Relaxed structures from a DFT study of Tl on Si's site at the perfect screw dislocation in Si (Fd-3m)

They can include metastable forms and reference structures, such as a clean host or a free molecule. Learned potentials proposed many of the starting structures, and made any amorphous part.

The defect in the dipole's cell (Si575Tl, charge +1), relaxed in r2SCAN:
576
Lattice="20.3435 -18.8596 1.9249 19.8426 18.8596 -1.9245 0 0 15.3992" pbc="T T T"
Si 28.892 9.814 -0.95
Si 13.284 8.966 -0.696
Si 26.657 9.073 -0.729
Si 13.278 6.609 -0.627
Si 15.502 9.774 -0.556
Si 24.41 13.011 -0.574
Si 17.765 5.877 -0.461
Si 24.442 5.924 -0.527
Si 19.973 9.041 -0.494
Si 22.195 9.846 -0.534
Si 15.501 12.134 -0.527
Si 22.187 12.205 -0.485
Si 19.983 6.684 -0.449
Si 17.719 12.936 -0.448
Si 17.792 3.522 -0.318
Si 17.697 15.293 -0.319
Si 19.909 16.107 -0.295
Si 15.733 0.362 -0.026
Si 39.055 0.388 0.005
Si 19.849 18.459 -0.049
Si 13.569 -0.453 0.05
Si 5.596 0.44 0.082
Si 24.646 -3.506 0.396
Si 13.502 -2.812 0.365
Si 5.485 2.784 0.36
Si 34.556 3.516 0.399
Si 26.865 -2.699 0.541
Si 28.691 0.623 0.478
Si 32.358 2.707 0.544
Si 11.317 -3.701 0.648
Si 7.716 3.507 0.611
Si 11.306 -6.021 0.724
Si 7.71 5.881 0.705
Si 29.14 -6.677 0.835
Si 30.018 6.671 0.855
Si 30.021 9.031 0.929
Si 9.054 -6.686 1.048
Si 9.926 9.01 0.969
Si 9.925 6.646 1.051
Si 31.361 -5.917 1.181
Si 27.764 6.017 1.186
Si 12.162 9.749 1.19
Si 25.545 9.853 1.241
Si 31.346 -3.54 1.267
Si 12.204 2.677 1.35
Si 27.748 3.694 1.279
Si 14.411 5.842 1.342
Si 25.542 12.217 1.302
Si 6.761 -2.665 1.38
Si 16.632 6.645 1.439
Si 23.325 6.707 1.407
Si 16.626 9.003 1.385
Si 23.318 9.066 1.374
Si 18.846 9.806 1.43
Si 14.378 12.914 1.386
Si 4.542 -3.485 1.499
Si 33.573 -2.789 1.516
Si 25.567 2.789 1.54
Si 14.424 3.483 1.493
Si 21.105 5.904 1.483
Si 18.838 12.163 1.47
Si 21.055 12.969 1.463
Si 10.284 -0.551 1.605
Si 18.917 2.736 1.639
Si 21.128 3.547 1.618
Si 21.027 15.324 1.601
Si 33.506 -0.44 1.83
Si 23.319 -0.387 1.928
Si 2.196 0.418 1.905
Si 12.403 0.352 1.885
Si 18.986 0.385 1.905
Si 25.478 0.427 1.86
Si 35.721 0.362 1.924
Si 16.78 -0.431 1.956
Si 6.676 -0.34 2.029
Si 19.159 -16.12 2.182
Si 21.369 -15.305 2.203
Si 21.277 -3.54 2.211
Si 16.831 -2.785 2.189
Si 21.348 -12.95 2.335
Si 19.09 -6.694 2.343
Si 14.619 -3.587 2.294
Si 23.485 -2.727 2.258
Si 35.667 2.709 2.273
Si 4.361 3.574 2.286
Si 16.899 -12.2 2.377
Si 23.566 -12.148 2.411
Si 16.884 -9.846 2.43
Si 23.565 -9.79 2.442
Si 19.103 -9.049 2.386
Si 14.631 -5.944 2.426
Si 21.306 -5.893 2.353
Si 14.682 -12.993 2.475
Si 25.79 -6.63 2.512
Si 10.152 -2.774 2.516
Si 12.415 -9.091 2.629
Si 25.784 -8.985 2.58
Si 12.416 -6.741 2.635
Si 28.038 -3.493 2.576
Si 31.166 3.506 2.572
Si 28.025 -5.863 2.7
Si 8.813 2.866 2.657
Si 31.158 5.864 2.711
Si 8.71 0.56 2.933
Si 28.76 0.612 2.92
Si 28.893 9.831 2.908
Si 7.933 -5.867 3.039
Si 11.06 5.845 3.042
Si 32.512 -6.76 3.102
Si 28.914 2.916 3.132
Si 26.659 9.085 3.149
Si 7.944 -3.498 3.157
Si 30.245 -2.767 3.206
Si 11.061 3.478 3.185
Si 13.285 6.624 3.229
Si 26.656 6.731 3.166
Si 13.282 8.985 3.159
Si 24.438 5.934 3.332
Si 15.504 9.779 3.295
Si 22.192 9.839 3.313
Si 15.498 12.139 3.323
Si 24.407 13.001 3.266
Si 34.706 -3.585 3.435
Si 17.758 5.87 3.386
Si 19.977 6.677 3.398
Si 19.97 9.035 3.353
Si 22.185 12.197 3.362
Si 17.717 12.94 3.402
Si 36.921 -2.782 3.545
Si 3.394 -2.717 3.481
Si 15.566 2.698 3.475
Si 17.781 3.512 3.528
Si 24.451 3.576 3.461
Si 17.695 15.298 3.533
Si 22.241 2.768 3.566
Si 19.906 16.109 3.559
Si 26.734 -0.336 3.745
Si 3.243 -0.377 3.818
Si 36.894 -0.428 3.792
Si 15.604 0.355 3.833
Si 22.273 0.419 3.838
Si 39.095 0.387 3.838
Si 19.847 18.46 3.828
Si 13.379 -0.458 3.933
Si 20.09 -0.402 3.862
Si 5.407 0.436 3.898
Si 32.501 0.366 3.859
Si 22.495 -16.092 4.102
Si 18.038 -15.34 4.142
Si 17.95 -3.567 4.13
Si 20.16 -2.754 4.108
Si 30.383 -0.547 4.141
Si 24.636 -3.488 4.242
Si 13.489 -2.803 4.213
Si 5.473 2.794 4.211
Si 18.013 -12.982 4.282
Si 24.688 -12.932 4.337
Si 20.232 -12.177 4.271
Si 20.223 -9.819 4.312
Si 15.755 -6.722 4.339
Si 22.438 -6.658 4.301
Si 17.973 -5.922 4.262
Si 34.525 3.491 4.256
Si 13.546 -12.23 4.444
Si 15.761 -9.078 4.371
Si 22.445 -9.016 4.354
Si 24.66 -5.851 4.395
Si 26.855 -2.667 4.361
Si 32.303 2.688 4.404
Si 26.91 -12.151 4.508
Si 13.542 -9.879 4.511
Si 26.911 -9.797 4.519
Si 11.257 -3.526 4.462
Si 7.658 3.682 4.496
Si 11.265 -5.901 4.56
Si 7.67 6.001 4.569
Si 29.148 -6.688 4.685
Si 30.019 6.663 4.699
Si 29.14 -9.047 4.763
Si 9.93 9.021 4.817
Si 30.02 9.024 4.775
Si 9.049 -6.665 4.907
Si 9.922 6.663 4.894
Si 31.401 -6.024 5.007
Si 27.795 5.919 5.049
Si 31.41 -3.701 5.072
Si 27.799 3.556 5.149
Si 12.162 9.763 5.058
Si 25.529 9.878 5.094
Si 6.771 -2.697 5.201
Si 12.215 2.646 5.229
Si 14.411 5.828 5.192
Si 16.626 9 5.234
Si 23.311 9.069 5.226
Si 25.528 12.231 5.157
Si 14.382 12.912 5.244
Si 4.548 -3.502 5.338
Si 14.434 3.465 5.349
Si 21.097 5.908 5.334
Si 16.632 6.639 5.29
Si 23.314 6.711 5.261
Si 18.848 9.806 5.279
Si 18.841 12.165 5.318
Si 21.061 12.972 5.311
Si 33.595 -2.809 5.368
Si 25.577 2.793 5.388
Si 21.037 15.329 5.449
Si 8.69 0.531 5.454
Si 18.907 2.738 5.487
Si 21.117 3.552 5.469
Si 6.571 -0.373 5.733
Si 33.662 -0.448 5.692
Si 18.962 0.386 5.738
Si 25.648 0.445 5.672
Si 16.776 -0.433 5.762
Si 23.435 -0.373 5.765
Si 2.206 0.416 5.805
Si 35.83 0.363 5.765
Si 12.299 0.322 5.882
Si 19.171 -16.122 6.029
Si 16.823 -2.784 6.032
Si 21.381 -15.312 6.05
Si 14.613 -3.591 6.14
Si 21.287 -3.531 6.064
Si 23.501 -2.716 6.114
Si 35.679 2.703 6.113
Si 4.36 3.574 6.142
Si 21.357 -12.956 6.185
Si 16.886 -12.209 6.23
Si 19.101 -9.049 6.238
Si 19.093 -6.693 6.196
Si 21.312 -5.887 6.204
Si 14.666 -13.011 6.332
Si 23.575 -12.155 6.261
Si 16.88 -9.851 6.282
Si 23.567 -9.799 6.291
Si 14.63 -5.946 6.267
Si 25.793 -9.017 6.422
Si 12.407 -6.727 6.44
Si 25.786 -6.655 6.355
Si 28.008 -3.507 6.397
Si 8.821 2.753 6.364
Si 31.125 3.486 6.443
Si 12.408 -9.084 6.453
Si 28.011 -5.874 6.541
Si 10.162 -2.884 6.508
Si 31.137 5.855 6.564
Si 30.362 -0.584 6.656
Si 10.264 -0.578 6.785
Si 28.89 9.82 6.753
Si 7.916 -5.861 6.899
Si 30.256 -2.894 6.915
Si 11.042 5.843 6.884
Si 32.51 -6.745 6.985
Si 7.913 -3.496 7.037
Si 11.029 3.475 7.007
Si 26.648 6.743 6.974
Si 13.286 8.96 7.003
Si 26.653 9.088 6.977
Si 28.908 2.782 7.07
Si 13.279 6.605 7.074
Si 15.503 9.772 7.145
Si 24.41 13.011 7.129
Si 17.764 5.878 7.24
Si 24.438 5.932 7.175
Si 19.973 9.041 7.207
Si 22.194 9.846 7.167
Si 15.501 12.132 7.176
Si 22.186 12.205 7.216
Si 34.712 -3.591 7.294
Si 3.412 -2.72 7.325
Si 15.582 2.705 7.336
Si 24.452 3.576 7.308
Si 19.982 6.684 7.253
Si 17.719 12.935 7.252
Si 36.922 -2.784 7.403
Si 22.24 2.769 7.409
Si 17.791 3.523 7.385
Si 17.696 15.291 7.385
Si 19.908 16.106 7.406
Si 32.397 0.321 7.567
Si 22.278 0.415 7.647
Si 3.376 -0.376 7.68
Si 20.075 -0.402 7.691
Si 26.641 -0.377 7.692
Si 36.892 -0.432 7.67
Si 15.733 0.364 7.678
Si 39.075 0.389 7.7
Si 19.855 18.458 7.652
Si 13.569 -0.451 7.753
Si 5.599 0.44 7.782
Si 28.752 0.552 7.919
Si 22.493 -16.091 7.963
Si 18.044 -15.337 7.986
Si 17.943 -3.563 7.977
Si 20.154 -2.753 7.954
Si 18.016 -12.983 8.129
Si 20.233 -12.178 8.116
Si 22.437 -6.664 8.149
Si 17.965 -5.92 8.111
Si 24.64 -3.507 8.092
Si 13.502 -2.81 8.066
Si 5.487 2.784 8.059
Si 34.525 3.469 8.093
Si 24.691 -12.931 8.197
Si 20.224 -9.822 8.16
Si 15.752 -9.08 8.221
Si 22.444 -9.021 8.201
Si 15.746 -6.722 8.189
Si 24.659 -5.865 8.24
Si 26.859 -2.699 8.226
Si 32.306 2.646 8.22
Si 13.527 -12.229 8.295
Si 11.317 -3.699 8.349
Si 7.718 3.507 8.31
Si 26.905 -12.133 8.406
Si 13.525 -9.863 8.356
Si 26.908 -9.783 8.395
Si 11.306 -6.018 8.425
Si 7.71 5.881 8.404
Si 29.146 -6.679 8.53
Si 29.143 -9.042 8.614
Si 30.017 6.672 8.555
Si 30.023 9.031 8.629
Si 9.925 9.012 8.667
Si 9.054 -6.681 8.75
Si 9.924 6.648 8.75
Si 31.37 -5.933 8.861
Si 31.37 -3.57 8.933
Si 27.764 6.01 8.878
Si 12.162 9.749 8.887
Si 25.545 9.856 8.949
Si 27.757 3.691 8.956
Si 14.41 5.843 9.045
Si 25.542 12.219 9.007
Si 6.761 -2.664 9.082
Si 12.203 2.678 9.051
Si 16.631 6.646 9.14
Si 23.325 6.71 9.112
Si 16.624 9.004 9.087
Si 23.318 9.068 9.076
Si 18.845 9.807 9.131
Si 14.376 12.914 9.089
Si 4.541 -3.485 9.201
Si 33.587 -2.805 9.219
Si 25.573 2.793 9.234
Si 14.424 3.484 9.195
Si 21.106 5.906 9.185
Si 18.836 12.163 9.172
Si 21.053 12.969 9.164
Si 10.283 -0.549 9.306
Si 18.919 2.737 9.342
Si 21.13 3.549 9.323
Si 21.025 15.324 9.304
Si 33.517 -0.454 9.493
Si 25.504 0.432 9.545
Si 23.338 -0.383 9.622
Si 2.2 0.417 9.605
Si 12.401 0.354 9.587
Si 18.987 0.386 9.613
Si 35.731 0.359 9.593
Si 16.781 -0.43 9.661
Si 6.675 -0.339 9.73
Si 19.162 -16.12 9.881
Si 21.372 -15.305 9.902
Si 21.28 -3.54 9.91
Si 16.832 -2.784 9.892
Si 21.349 -12.95 10.035
Si 19.088 -6.7 10.041
Si 14.62 -3.587 9.995
Si 23.491 -2.726 9.957
Si 35.662 2.701 9.967
Si 4.362 3.573 9.985
Si 16.882 -12.22 10.077
Si 23.567 -12.149 10.11
Si 16.876 -9.861 10.129
Si 23.565 -9.792 10.141
Si 19.097 -9.057 10.085
Si 14.631 -5.943 10.126
Si 21.305 -5.895 10.05
Si 14.659 -13.026 10.171
Si 25.788 -6.636 10.209
Si 10.152 -2.772 10.217
Si 12.415 -9.09 10.329
Si 25.784 -8.989 10.277
Si 12.417 -6.741 10.336
Si 28.036 -3.507 10.26
Si 31.16 3.48 10.265
Si 28.023 -5.872 10.393
Si 28.794 0.566 10.399
Si 8.812 2.867 10.357
Si 31.155 5.846 10.405
Si 8.709 0.562 10.634
Si 28.894 9.827 10.608
Si 7.933 -5.866 10.741
Si 11.059 5.849 10.742
Si 32.511 -6.762 10.793
Si 30.259 -2.816 10.848
Si 28.918 2.858 10.788
Si 7.944 -3.497 10.858
Si 11.059 3.481 10.886
Si 13.283 6.631 10.93
Si 26.667 6.715 10.867
Si 13.278 8.994 10.862
Si 26.664 9.074 10.851
Si 24.443 5.932 11.032
Si 15.502 9.782 10.997
Si 22.191 9.839 11.015
Si 15.494 12.14 11.026
Si 24.406 13.002 10.968
Si 34.699 -3.586 11.15
Si 17.758 5.87 11.087
Si 19.977 6.678 11.1
Si 19.97 9.035 11.054
Si 22.185 12.197 11.063
Si 17.713 12.942 11.104
Si 36.915 -2.784 11.249
Si 3.392 -2.717 11.183
Si 15.566 2.698 11.176
Si 17.781 3.513 11.229
Si 24.464 3.577 11.16
Si 17.688 15.299 11.237
Si 22.253 2.767 11.267
Si 19.9 16.109 11.261
Si 26.795 -0.346 11.404
Si 3.24 -0.377 11.521
Si 36.883 -0.43 11.48
Si 15.603 0.355 11.535
Si 22.3 0.416 11.539
Si 32.523 0.357 11.516
Si 39.087 0.385 11.531
Si 19.831 18.46 11.529
Si 30.411 -0.576 11.57
Si 13.378 -0.458 11.633
Si 20.108 -0.402 11.563
Si 5.405 0.436 11.601
Si 22.496 -16.093 11.801
Si 18.033 -15.344 11.838
Si 17.954 -3.568 11.829
Si 20.166 -2.754 11.808
Si 24.646 -3.492 11.937
Si 13.488 -2.803 11.914
Si 5.472 2.795 11.912
Si 18.009 -12.987 11.98
Si 24.688 -12.933 12.036
Si 20.228 -12.18 11.969
Si 20.221 -9.822 12.011
Si 15.756 -6.725 12.037
Si 22.436 -6.66 11.998
Si 17.974 -5.924 11.961
Si 34.521 3.482 11.953
Si 13.541 -12.242 12.141
Si 15.758 -9.083 12.07
Si 22.442 -9.02 12.052
Si 24.658 -5.857 12.091
Si 26.868 -2.678 12.053
Si 32.302 2.671 12.1
Si 26.91 -12.153 12.207
Si 13.54 -9.888 12.208
Si 26.908 -9.798 12.218
Si 11.257 -3.526 12.162
Si 7.657 3.683 12.197
Si 11.265 -5.902 12.26
Si 7.669 6.003 12.27
Si 29.143 -6.686 12.386
Si 30.026 6.647 12.398
Si 29.137 -9.046 12.463
Si 9.928 9.027 12.519
Si 30.022 9.012 12.472
Si 9.05 -6.667 12.608
Si 9.92 6.667 12.596
Si 31.399 -6.027 12.697
Si 27.812 5.876 12.742
Si 31.399 -3.704 12.763
Si 27.824 3.496 12.846
Si 12.157 9.777 12.762
Si 25.532 9.873 12.793
Si 6.77 -2.696 12.901
Si 12.213 2.647 12.928
Si 14.41 5.831 12.892
Si 16.626 9.001 12.934
Si 23.313 9.067 12.925
Si 25.529 12.227 12.857
Si 14.377 12.918 12.947
Si 4.548 -3.5 13.039
Si 14.432 3.467 13.048
Si 21.1 5.907 13.033
Si 16.631 6.641 12.99
Si 23.318 6.709 12.96
Si 18.848 9.807 12.979
Si 18.84 12.165 13.018
Si 21.061 12.973 13.01
Si 33.577 -2.795 13.079
Si 25.589 2.783 13.086
Si 21.036 15.33 13.147
Si 8.688 0.531 13.155
Si 18.911 2.737 13.186
Si 21.123 3.551 13.167
Si 6.57 -0.372 13.434
Si 33.645 -0.429 13.4
Si 18.97 0.384 13.433
Si 25.714 0.44 13.358
Si 16.78 -0.434 13.46
Si 23.482 -0.375 13.463
Si 2.195 0.415 13.506
Si 35.821 0.365 13.455
Si 12.297 0.322 13.581
Si 19.166 -16.126 13.726
Si 21.376 -15.317 13.747
Si 16.825 -2.785 13.73
Si 14.614 -3.593 13.838
Si 21.296 -3.529 13.763
Si 23.514 -2.718 13.812
Si 35.679 2.708 13.814
Si 4.357 3.572 13.843
Si 21.351 -12.963 13.882
Si 16.884 -12.212 13.929
Si 19.1 -9.05 13.937
Si 19.095 -6.692 13.895
Si 21.315 -5.886 13.903
Si 14.664 -13.018 14.031
Si 23.568 -12.165 13.959
Si 16.879 -9.853 13.981
Si 23.555 -9.813 13.99
Si 14.63 -5.949 13.966
Si 25.778 -9.04 14.123
Si 12.407 -6.731 14.137
Si 25.76 -6.687 14.053
Si 27.967 -3.567 14.1
Si 8.82 2.754 14.064
Si 12.408 -9.09 14.151
Si 27.974 -5.917 14.245
Si 10.162 -2.884 14.207
Tl 30.27 -0.527 14.223
Si 31.135 3.467 14.154
Si 31.141 5.841 14.268
Si 10.263 -0.578 14.484
Si 7.917 -5.863 14.598
Si 30.196 -3.064 14.623
Si 11.042 5.844 14.583
Si 32.5 -6.724 14.691
Si 7.913 -3.497 14.736
Si 11.028 3.476 14.706
Si 26.658 6.722 14.665
Si 28.92 2.774 14.814
Si 34.699 -3.585 14.995
Si 3.411 -2.718 15.024
Si 15.582 2.705 15.033
Si 24.458 3.568 15.005
Si 36.911 -2.781 15.105
Si 22.245 2.765 15.106
Si 22.293 0.411 15.335
Si 32.483 0.418 15.325
Si 3.371 -0.375 15.379
Si 20.085 -0.403 15.385
Si 26.663 -0.366 15.424
Si 36.864 -0.43 15.376
Si 22.488 -16.091 15.662
Si 18.044 -15.336 15.683
Si 17.945 -3.563 15.675
Si 20.157 -2.753 15.651
Si 18.018 -12.981 15.827
Si 20.234 -12.178 15.815
Si 17.966 -5.92 15.81
Si 24.688 -12.932 15.897
Si 20.224 -9.822 15.86
Si 15.753 -9.08 15.921
Si 22.443 -9.021 15.901
Si 15.746 -6.722 15.888
Si 22.436 -6.663 15.851
Si 24.657 -5.867 15.942
Si 13.53 -12.231 15.995
Si 26.904 -12.134 16.107
Si 13.526 -9.866 16.055
Si 26.906 -9.784 16.097
Si 29.142 -9.04 16.32
